Computed values

[r²SCAN+rVV10] gold cluster containing 3 atoms, supported on tantalum(110), lowest-energy structure lying parallel to the surface: minimum Au-Au interatomic distance in the cluster = 2.95 Å, closest contact with a surface Ta atom = 2.68 Å, cluster charge by Bader (QTAIM) partitioning = -2.07 e, net Hirshfeld spin moment of the cluster = 0.0 μ_B, adhesion energy relative to the free cluster frozen in its supported geometry (positive = bound) = 11.31 eV
[r²SCAN+rVV10] a 4-atom Au cluster on Al(111), lowest heaped or upright form: minimum Au-Au interatomic distance in the cluster = 2.66 Å, closest contact with a surface Al atom = 2.49 Å, net Hirshfeld spin moment of the cluster = 0.0 μ_B, adhesion energy relative to the free cluster frozen in its supported geometry (positive = bound) = 9.09 eV
[r²SCAN+rVV10] Au_4 on TiN(111) with the next N plane completely substituted by NH groups, lowest-energy structure lying parallel to the surface (remark: an idealized termination): minimum Au-Au interatomic distance in the cluster = 2.56 Å, closest contact with a surface H atom = 2.15 Å, cluster charge by Bader (QTAIM) partitioning = -0.95 e, net Hirshfeld spin moment of the cluster = 0.0 μ_B, adhesion energy relative to the free cluster frozen in its supported geometry (positive = bound) = 3.46 eV
[r²SCAN+rVV10] cluster of 4 Au atoms on the bare GaAs(110) surface, energetically best mounded or standing shape: minimum Au-Au interatomic distance in the cluster = 2.58 Å, closest contact with a surface As atom = 2.38 Å, cluster charge by Bader (QTAIM) partitioning = -0.63 e, net Hirshfeld spin moment of the cluster = 0.0 μ_B, adhesion energy relative to the free cluster frozen in its supported geometry (positive = bound) = 4.90 eV
[r²SCAN+rVV10] 2-atom gold cluster on the bare (0001) face of β-Si3N4, energetically best mounded or standing shape (remark: the surface is metastable, as it has a lower form): minimum Au-Au interatomic distance in the cluster = 2.48 Å, closest contact with a surface N atom = 2.09 Å, cluster charge by Bader (QTAIM) partitioning = -0.16 e, net Hirshfeld spin moment of the cluster = 0.0 μ_B, adhesion energy relative to the free cluster frozen in its supported geometry (positive = bound) = 3.28 eV
[r²SCAN+rVV10] 6-atom Au cluster adsorbed on Si(111) whose top Si atoms each carry one CH3, lowest-energy structure lying parallel to the surface: minimum Au-Au interatomic distance in the cluster = 2.59 Å, closest contact with a surface H atom = 2.78 Å, cluster charge by Bader (QTAIM) partitioning = -0.01 e, net Hirshfeld spin moment of the cluster = 0.0 μ_B, adhesion energy relative to the free cluster frozen in its supported geometry (positive = bound) = 1.03 eV
[r²SCAN+rVV10] cluster of 4 Au atoms on the bare TaC(100) surface, lowest-energy structure lying parallel to the surface: minimum Au-Au interatomic distance in the cluster = 2.61 Å, closest contact with a surface C atom = 2.37 Å, cluster charge by Bader (QTAIM) partitioning = -1.28 e, net Hirshfeld spin moment of the cluster = 0.0 μ_B, adhesion energy relative to the free cluster frozen in its supported geometry (positive = bound) = 7.20 eV
[DFT (PBEsol)] 2-atom Au cluster on θ-TaN(0001) with a full layer of NH in the sites of the next N, energetically best mounded or standing shape (remark: an idealized termination): minimum Au-Au interatomic distance in the cluster = 2.48 Å, closest contact with a surface N atom = 2.13 Å, cluster charge by Bader (QTAIM) partitioning = -0.23 e, net Hirshfeld spin moment of the cluster = 0.0 μ_B, adhesion energy relative to the free cluster frozen in its supported geometry (positive = bound) = 1.22 eV